We ran DFT (PBEsol) on O diffusion along the coincidence interface of Rh(111) with β-Si3N4(0001) (matched at 25:3 surface cells, rotated by 30°, Si3N4 strained by 2% and 2%) (remark: the same calculation in r2SCAN missed its lab check; an idealized interface; metastable, as the host can rebuild around the defect) and found that its energy barrier for interstitial oxygen migration parallel to [-101] is 1.40 eV and its energy barrier for interstitial oxygen migration parallel to [1-21] is 1.40 eV.